First-principles data

compound; space group; system; method; electron effective mass m* [m₀]; experiment
HfSnC₂O₈; I4̄m2; at a pressure of 1.5 GPa; GGA-PBEsol; 0.84; -
KNaSbNbO6; Pmmm; -; GGA-PBE; 0.29; -
anatase-type tin dioxide; -; at a pressure of 9 GPa; r²SCAN; 0.27; SnO2 (P42/mnm) at ambient pressure: electron mass = 0.3 m_e (density-of-states)
PbBiFeTiO₆; Imm2; -1.5% biaxial strain parallel to (100); GGA-PBEsol; 1.48; -